We ran HSE06 on r2SCAN geometries on a Ga atom (bonded to 4 O at 1.84 to 1.86 Å) in amorphous gallium zinc oxide with an atomic Ga:Zn ratio of 1:1 (quenched structure 8, no defects) (remark: such values missed their lab check; a learned potential made the glass) and found that its ⁷¹Ga quadrupole coupling C_Q (eQV_zz/h) is 8.5 MHz.